Calculated properties

wurtsalt ZrZnN2 (P3m1, no. 156) by r2SCANh -> calculated E_g 3.2 eV
hexagonal Pd2Ge (P-62m) by r2SCAN -> calculated E_g 0.0 eV
Ag3O (P-31m, no. 162) by r2SCAN -> calculated E_g 0.0 eV
Tl3LaO6 (Ia-3) by HSE06 -> calculated E_g 1.3 eV
Al2Sc5Ge2 (Pnma, no. 62), non-spin-polarized by r2SCAN+rVV10 -> calculated E_g 0.0 eV
IrAgS2 (P21/m, no. 11) by r2SCAN -> calculated E_g 1.1 eV
wurtzite ZnS (P63mc) by r2SCAN+rVV10 -> calculated E_g 2.8 eV [lab value: band gap 3.91 eV (2H, 2 K, gap at Gamma)]
W7RuY16O48 (P1, no. 1) by HSE06 -> calculated E_g 1.8 eV
ordered PtSe0.5S0.5 (P-4m2, no. 115) by HSE06 -> calculated E_g 1.4 eV
ordered Cu2ZnSn0.875Ge0.125S4 (Cm, no. 8) by r2SCANh -> calculated E_g 1.2 eV
CuGe2As3 (Cc) by r2SCAN+rVV10 -> calculated E_g 0.0 eV
triclinic W2La2O9, start: r²SCAN by GW (G₀W₀@r2SCAN) -> calculated E_g 4.9 eV
BiNaTe2 (R-3m, no. 166) by HSE06 -> calculated E_g 1.6 eV
AlFe7 (I4/mmm, no. 139) by r2SCAN+rVV10 -> calculated E_g 0.0 eV
Ta4Sr5O15 (P-3c1, no. 165) by HSE06 -> calculated E_g 4.9 eV [lab value: Ta4Sr5O15 (hexagonal, P-3m1): band gap 4.75 eV (powder)]
orthorhombic YFeO3 (Pnma) by r2SCAN -> calculated E_g 1.7 eV [lab value: band gap 2.6 eV (n-type electrode)]
TaTiCaNaO6 (Pc, no. 7) by HSE06 -> calculated E_g 4.1 eV
PtLa4O8 (C2/m, no. 12) by r2SCAN+U+rVV10 -> calculated E_g 2.3 eV
V3Mn2O8 (C2/m, no. 12) by HSE06 -> calculated E_g 2.5 eV
Gd7Ni8SbO16 (C2/m) by HSE06 -> calculated E_g 2.4 eV
Pb2Tl2Te3 (C2/c, no. 15) by HSE06 -> calculated E_g 1.1 eV
ScCuBa2O4 (P4/mmm, no. 123) by HSE06 -> calculated E_g 3.5 eV
ordered Mg0.2Zn0.8O (P3m1, no. 156) by DD-RSH-CAM with spin-orbit coupling -> calculated E_g 4.3 eV [lab value: Mg0.2Zn0.8O (alloy, wurtzite, P63mc): optical gap 3.75 eV (film, 300 K, nominal composition, Mg fraction 0.1725 by EDX, Tauc plot of absorption)]
Ga2MgSc (Amm2, no. 38) by r2SCAN -> calculated E_g 0.0 eV